First-principles data

## zinc-blende CdS (space group F-43m), interstitial Al
DD-RSH-CAM results
remark: the guest may have taken a host atom's site; this charge state isn't settled
nearest-neighbor Al-S distance (charge state +1): 2.29 Å

## ordered GeSe₀.₇₅S₀.₂₅ (space group P1̄), Al_Ge defect, ordered alloy, 2i site coordinated by 1 S and 2 Se, mean distance 2.53 Å
DFT-HSE06 results
nearest-neighbor Al-S distance (charge state +1): 2.27 Å
off-centre displacement of the Al atom at charge +1: 0.73 Å
nearest-neighbor Al-S distance (charge state 0): 2.33 Å
off-centre displacement of the Al atom at charge 0: 0.23 Å
nearest-neighbor Al-S distance (charge state -1): 2.38 Å
off-centre displacement of the Al atom at charge -1: 0.11 Å